Calculated properties

- MnNiS2O8 in P-3m1, trigonal: r2SCAN meta-GGA magnetic moment 0.58 μB/atom